Calculated properties

Task: estimate the HSE result for orthorhombic LiTiON (Pmmn).
Answer: computed direct gap Eg^dir 1.67 eV

Q: What does r²SCAN give for rhombohedral Ca2RhH7 (R-3m)?
A: The magnetization M is 0.0 μ_B/atom.